Calculated properties

Ag4Bi2Mg [P-1, #2] / r2SCAN+rVV10 / D_calc 9.45 g/cc / energy above the convex hull of competing phases 34 meV/atom / cohesive energy per atom 2.84 eV atom⁻¹ / Fermi-level density of states 0.29 per eV per atom